Simulation summary

[r2SCAN+rVV10] H_fcc/Ru(0001) at θ_H = 1, surface Ru atom (bonded to 2 H and 9 Ru, and to 2 C of the adsorbate; 0.3 Å above the adsorbate-free surface's top heavy atom) beside intact adsorbed 3-hexyne, θ = 0.99 nm⁻² (remark: at best metastable, as a reacted form is lower; a bond of the surface opens): internuclear distance of the ruthenium-hydrogen bond = 1.79 angstrom, minimum bond distance r_min(Ru–Ru) = 2.61 angstrom, longest Ru-Ru bond distance = 2.85 angstrom, d_min(Ru_surf–C_ads) = 2.22 angstrom, distance from Ru to its farthest bonded C neighbour in the adsorbate = 2.25 angstrom
[r2SCAN+rVV10] clean (110) surface of RuAl, surface Ru atom (bonded to H, 6 Al and 4 Ru, and to C of the adsorbate; 0.1 Å above the adsorbate-free surface's top heavy atom) beside reacted SiMe3Cl (split into C2H6Si (on Ru), CH3 (on Ru) and Cl (on Al and Ru)), θ = 1.00 nm⁻² (remark: other products may be lower): internuclear distance of the ruthenium-hydrogen bond = 1.84 angstrom, distance from Ru to its nearest bonded Al neighbour = 2.56 angstrom, Ru-Al bond length (max) = 2.65 angstrom, minimum bond distance r_min(Ru–Ru) = 2.81 angstrom, longest Ru-Ru bond distance = 3.14 angstrom, Ru–C bond length to the adsorbate = 2.35 angstrom